First-principles data

With PBEsol, we obtain for the (1 1 1) HgPt3 surface (space group Pm-3m, no. 221) (9.2 Å slab) a computed energy band gap of 0.00 eV.